DFT results

methylated amorphous SiO2 (a model of SiOCH), with 2.8 Si-CH3 and 1.4 OH per nm², (1-ethyl-1,4-cyclohexadiene)(ethylbenzene)ruthenium adsorbed on a full inhibitor layer of acetic acid (bound by AcOH + OH* → C2H3O2* + H2O; 0.7 per nm²), 1.45 nm² cell | optB88-vdW//r²SCAN+rVV10 (remark: not checked against measurements; crowded by its periodic images; one patch of a glass that a learned potential made; the slab may have a lower form) | molecular adsorption energy (negative if bound) -1.08 eV